DFT results

1. zinc-blende ZnS (F-43m), +1.5% shear strain between [110] and [001]: HSE06 calculated E$_g$^dir 3.345 eV; vs lab value: unstrained ZnS (zincblende, F-43m): band gap = 3.54 eV (300 K, direct)
2. NaSr2RbCl6 (R3): HSE06 calculated E$_g$^dir 6.597 eV